DFT (LDA) run on Ti3Ir4In [P4/mmm] finished: density of states within about 0.4 eV of the Fermi energy = 0.681 states/eV per atom
DFT-PBEsol run on ordered Mg1.5Zn4.5Al [#71] finished: density of states within about 0.4 eV of the Fermi energy = 0.300 states/eV per atom
DFT-HSE06 run on CaNi4O8 [R-3m] finished: density of states within about 0.4 eV of the Fermi energy = 0.001 states/eV per atom, maximum local spin moment = 1.732 μ_B
r²SCAN+rVV10 run on AlCo6Fe3In2 [#71] finished: density of states within about 0.4 eV of the Fermi energy = 0.542 states/eV per atom, spin polarization near the Fermi level = -36.02 %, maximum local spin moment = 3.039 μ_B, alloy formation enthalpy from the Fm-3m parent compounds Co2FeAl and Co2FeIn = 8.920 meV atom⁻¹
DFT-r2SCAN run on LaPdSi [P63/mmc] finished: density of states within about 0.4 eV of the Fermi energy = 0.719 states/eV per atom
DFT-HSE06 run on Ag3Pt2Sc3 [#157] finished: density of states within about 0.4 eV of the Fermi energy = 0.489 states/eV per atom
SOGGA run on PdNi4AlP [P4/mmm], Cu substituting for Pd, 1 in 4 finished: density of states within about 0.4 eV of the Fermi energy = 0.332 states/eV per atom
DFT-r2SCAN run on AgCu3Pt [#107], neutral Pt-on-Cu antisite defect (PtCu) (next to 9 Cu and 4 Pt), 25 atoms/cell finished: density of states within about 0.4 eV of the Fermi energy = 0.409 states/eV per atom
DFT-HSE06 run on Pt4PdCu7 [P-3m1], Mn substituting for Cu (site 1 of 4), 14.3% Mn finished: density of states within about 0.4 eV of the Fermi energy = 0.307 states/eV per atom, spin polarization near the Fermi level = -3.90 %, net spin magnetization integrated over the cell = 4.183 μ_B, maximum local spin moment = 4.256 μ_B
vdW-DF-cx run on Bi3InPd4 [#44] finished: density of states within about 0.4 eV of the Fermi energy = 0.496 states/eV per atom
DFT-PBEsol run on FeGaMn2 [#123], neutral H at an interstitial site (H(i)), 32 atoms/cell finished: density of states within about 0.4 eV of the Fermi energy = 0.857 states/eV per atom, spin polarization near the Fermi level = 13.87 %, net spin magnetization integrated over the cell = 44.24 μ_B, maximum local spin moment = 1.928 μ_B
r²SCAN+SOC run on LaPd4Sn2 [#136] finished: density of states within about 0.4 eV of the Fermi energy = 0.555 states/eV per atom
DFT-r2SCAN run on Ni2Si2Sr [#139], neutral Si-on-Ni antisite defect (SiNi), 25 atoms/cell finished: density of states within about 0.4 eV of the Fermi energy = 0.491 states/eV per atom
HSEsol+SOC run on Al4Co2TaTi [#25], neutral missing Ti atom (VTi), 32 atoms/cell finished: density of states within about 0.4 eV of the Fermi energy = 0.386 states/eV per atom
DFT-PBEsol run on Mn2FeMoO6 [R3], Cl substituting for O (site 1 of 2), 1 in 24 (remark: doubtful) finished: density of states within about 0.4 eV of the Fermi energy = 0.577 states/eV per atom, spin polarization near the Fermi level = -36.39 %, net spin magnetization integrated over the cell = 40.43 μ_B, maximum local spin moment = 3.664 μ_B
DFT-PBEsol run on Fe7Ni [P4/mmm] finished: density of states within about 0.4 eV of the Fermi energy = 1.032 states/eV per atom, spin polarization near the Fermi level = -7.41 %, maximum local spin moment = 2.447 μ_B, MAE (positive for easy axis) = -0.020 meV atom⁻¹, E_MCA/V (easy axis positive) = -0.290 MJ/m³, orbital magnetic moment μL of the most magnetic species = 0.045 μ_B
PBEsol+SOC run on SrMg4Zn [Pmma], neutral Sr-on-Mg antisite (next to 8 Mg, 2 Sr and 2 Zn), 24-atom cell finished: density of states within about 0.4 eV of the Fermi energy = 0.515 states/eV per atom
DFT (LDA) run on Hf3TiAl8 [R3m], Nb substituting for Ti, 1 in 4 finished: density of states within about 0.4 eV of the Fermi energy = 0.437 states/eV per atom
MS-PBEl run on AuPd2Sn4 [#12] finished: density of states within about 0.4 eV of the Fermi energy = 0.353 states/eV per atom
rev-vdW-DF2 run on Hf3NZr6 [#36] finished: density of states within about 0.4 eV of the Fermi energy = 0.840 states/eV per atom
DFT-PBEsol run on Ta6Nb2CN3 [P2/m], neutral Ta-on-Nb antisite, 24-atom cell finished: density of states within about 0.4 eV of the Fermi energy = 0.383 states/eV per atom
r²SCAN+SOC run on GaNi8Y3 [#8], neutral Ga-on-Y antisite defect (GaY) (next to 1 Ga, 12 Ni and 3 Y), 36 atoms/cell finished: density of states within about 0.4 eV of the Fermi energy = 0.767 states/eV per atom
DFT-r2SCAN run on AsGaIn2P2 [#164], neutral In-on-P antisite defect (InP), 24 atoms/cell finished: density of states within about 0.4 eV of the Fermi energy = 0.344 states/eV per atom
rSCAN run on L12 Rh3Ta [#221] finished: density of states within about 0.4 eV of the Fermi energy = 0.567 states/eV per atom